[GGA-PBEsol] bare Ir(111), band of the Ir-H stretch of IrH bonded to 9 Ir (one mode per cell) at the reacting site before the step C5H5* + H* → CpH (earlier: CpH dissociates at a bond to H), 1.0 nm² cell: avg. bond length (stretching bonds) = 1.600 Å
[GGA-PBEsol] pristine Ge(001)(2×1), band of the symmetric C-H stretch of CH3 bonded to Si (one mode per cell) at the reacting site after the step SiH3CH3(g) → SiH2CH3* + H* (at the two atoms of one dimer (bare Ge and bare Ge)), 2.6 nm² per periodic cell (remark: the product may have lower forms): avg. bond length (stretching bonds) = 1.103 Å
[r²SCAN+rVV10] β-Si3N4(0001) with 6.0 OH and 6.0 NH per nm², band of the Si-O stretch of OH bonded to Si (2 modes per cell) at the reacting site before the step O-H* + SiMe3(NMe2) → O-SiMe3* + HNMe2, 1.5 nm² cell: avg. bond length (stretching bonds) = 1.632 Å, bond-parallel Cartesian force constant k∥ between the two bonded atoms = 26.0 eV/Å²
[GGA-PBEsol] H/4H-SiC(0001) (1 ML, Si on-top sites), band of the symmetric Hf-N stretch of N bonded to two C and Hf (mixed with the rock of CH3 bonded to N; symmetric N-C stretch of CH3 bonded to N; one mode per cell) at the reacting site after the step Si-H* + Hf(NMe2)4 → Si-Hf(NMe2)3* + HNMe2, 1.0 nm² per periodic cell (remark: the product may have lower forms): avg. bond length (stretching bonds) = 2.016 Å
[r²SCAN+rVV10] hydroxylated α-cristobalite SiO2(101) (single silanols, 4.9 OH/nm²), band of the symmetric Ru-C stretch of CH bonded to two C and Ru (mixed with the skeletal bend at Ru bonded to seven C and O; one mode per cell) at the reacting site after the step O-H* + RuCpEt(CO)2 → O-Ru(C5H5)(CO)2* + C2H6, 1.6 nm² per periodic cell (remark: the product may have lower forms): avg. bond length (stretching bonds) = 2.289 Å, bond-parallel Cartesian force constant k∥ between the two bonded atoms = 3.6 eV/Å²
[r²SCAN+rVV10] 2×1-reconstructed (100) face of silicon with one hydrogen atom chemisorbed on every dimer atom, band of the antisymmetric N-C stretch of CH2 bonded to C and N (mixed with the rock of CH3 bonded to C; rock of CH2 bonded to C and N; 6 modes per cell) at the reacting site after the step Si-H* + Hf(NEt2)4 → Si-Hf(NEt2)3* + HNEt2, 1.2 nm² per periodic cell (remark: the product may have lower forms): avg. bond length (stretching bonds) = 1.453 Å, bond-parallel Cartesian force constant k∥ between the two bonded atoms = 18.7 eV/Å², contribution of the assigned motion to the band = 35 %
[GGA-PBEsol] hydroxylated α-Al2O3(0001) with a bridging OH density of 15.3 nm⁻², band of the symmetric C-H stretch of CH3 bonded to C (one mode per cell) at the reacting site after the step O-SiMe3* + ZnEt2 → O-ZnEt* + SiMe3Et (earlier: SiMe3(NMe2) binds at O-H and loses NMe2 as HNMe2), 1.4 nm² per periodic cell (remark: another conformer than in r2SCAN+rVV10; the product may have lower forms): avg. bond length (stretching bonds) = 1.106 Å
[GGA-PBEsol] adsorbate-free Co(0001), band of the C-H stretch of CH bonded to two C and Co (2 modes per cell) at the reacting site after the step aniline → NHPh* + H* (aniline dissociates at a bond to H), 0.8 nm² per periodic cell (remark: the product may have lower forms): avg. bond length (stretching bonds) = 1.096 Å
[rev-vdW-DF2] adsorbate-free Mo(110), band of the antisymmetric Mo-C stretch of C bonded to Co, three Mo and O (mixed with the Co-C stretch of C bonded to Co, three Mo and O; the lower in wavenumber of 2 such; one mode per cell) at the reacting site after the step CoCp(CO)2 → Co(C5H5)(CO)* + CO*, 1.1 nm² per periodic cell (remark: the product may have lower forms): avg. bond length (stretching bonds) = 2.236 Å
[r²SCAN+rVV10] adsorbate-free Al(111), band of the Hf-N stretch of N bonded to two C and Hf (mixed with the rock of CH3 bonded to N; 2 modes per cell) at the reacting site after the step Hf(NMe2)4 → Hf(NMe2)3* + NMe2*, 1.1 nm² per periodic cell (remark: the product may have lower forms): avg. bond length (stretching bonds) = 2.028 Å, bond-parallel Cartesian force constant k∥ between the two bonded atoms = 17.1 eV/Å², contribution of the assigned motion to the band = 42 %
[rev-vdW-DF2] adsorbate-free Ru(0001), band of the S-C stretch of CH2 bonded to C and S (one mode per cell) at the reacting site after the step EtSH → SEt* + H* (EtSH dissociates at a bond to H), 1.0 nm² per periodic cell (remark: the product may have lower forms): avg. bond length (stretching bonds) = 1.853 Å
[rev-vdW-DF2] Si0.5Ge0.5(100) with every dimer's Si capped by OH and its Ge by H, the OH groups on alternate sides of the row, band of the Si-O stretch of OH bonded to Si (mixed with the bend of OH bonded to Si; motion of the slab's own bonds; 2 modes per cell) at the reacting site after the step O-H* + SiMe3(NMe2) → O-SiMe3* + HNMe2, 1.2 nm² per periodic cell (remark: one random arrangement of the alloy; the product may have lower forms): avg. bond length (stretching bonds) = 1.675 Å
[GGA-PBEsol] hydroxylated m-HfO2(-111) surface (OH coverage: 2.3 nm⁻² terminal, 2.3 nm⁻² bridging), band of the Hf-O stretch of OH bonded to two Hf (mixed with the bend of OH bonded to two Hf; the higher in wavenumber of 2 such; one mode per cell) at the reacting site before the step O-HfCl3* + H2O → O-HfCl2(OH)* + HCl (earlier: HfCl4 binds at O-H and loses Cl as HCl), 1.3 nm² per periodic cell: avg. bond length (stretching bonds) = 2.046 Å
[rev-vdW-DF2] amorphous InGaZnO4 with 6.9 OH per nm², band of the symmetric Si-O stretch of O bonded to Ga and Si (mixed with the Ga-O stretch of O bonded to Ga and Si; one mode per cell) at the reacting site after the step O-H* + O-SiH2(NEt2)* → (O)2SiH2* + HNEt2 (earlier: SiH2(NEt2)2 binds at O-H and loses NEt2 as HNEt2), 1.2 nm² cell (remark: one small patch, and a learned potential made the glass; the product may have lower forms): avg. bond length (stretching bonds) = 1.643 Å
[r²SCAN+rVV10] bare Cu(110), band of the symmetric Cu-O stretch of O bonded to two Cu and Mo (one mode per cell) at the reacting site after the step MoO2Cl2 → MoO2Cl* + Cl*, 1.1 nm² cell (remark: the product may have lower forms): avg. bond length (stretching bonds) = 2.041 Å, bond-parallel Cartesian force constant k∥ between the two bonded atoms = 2.4 eV/Å², contribution of the assigned motion to the band = 73 %
[r²SCAN+rVV10] bare Rh(111), band of the symmetric C-H stretch of CH2 bonded to C and Rh (mixed with the antisymmetric C-H stretch of CH3 bonded to C; symmetric C-H stretch of CH3 bonded to C; one mode per cell) at the reacting site after the step ZnEt2 → ZnEt* + Et*, 1.0 nm² cell (remark: the product may have lower forms): avg. bond length (stretching bonds) = 1.097 Å, bond-parallel Cartesian force constant k∥ between the two bonded atoms = 29.0 eV/Å², contribution of the assigned motion to the band = 52 %
[rev-vdW-DF2] hydroxylated wurtzite ZnO(0001) surface at a bridging OH coverage of 5.6 nm⁻², band of the O-H stretch of weakly hydrogen-bonded OH bonded to three Zn (one mode per cell) at the reacting site after the step O-H* + SiMe3(NMe2) → O-SiMe3* + HNMe2, 1.1 nm² per periodic cell (remark: the slab has an unscreened polarization field; the product may have lower forms): avg. bond length (stretching bonds) = 0.972 Å